Simulation summary

formula, space group, system, functional, computed electronic band gap [eV], measured
MgAl2N2, R-3m, "(11-20) surface, 4.5 Å film", hybrid DFT (HSE06), 0.92, -
Nb2CN, Pmmn, "(001) surface, 18.8 Å film", DFT (PBE), 0.00, -
B2 AlCo(110) surface, -, 6.0 Å film, vdW-DF-cx, 0.00, "bulk AlCo (Pm-3m): band gap = 0 eV (metallic, no gap)"
ordered AgAl₀.₅Ga₀.₅AsI(100) surface, No. 5, 6.1 Å film, DFT (r2SCAN), 1.43, -